Calculated properties

At the Boltzmann equation in r²SCAN level, triclinic Nd2Mo4O15 in P-1 shows a fractional contribution of intermode tunnelling to κ_ph at T = 300 K from the phonon Boltzmann equation in r2SCAN of 59.68 %, a κ_L,max/κ_L,min at 300 K (r2SCAN, BTE) of 1.32, a smallest principal value of the lattice thermal conductivity tensor at 300 K from the Boltzmann transport equation with r²SCAN of 0.70 W/(m·K), a r2SCAN BTE mode-averaged phonon linewidth normalized by frequency at 300 K of 6.59 % and a r2SCAN direction-averaged lattice thermal conductivity κ_L at 300 K of 0.818 W/(m·K).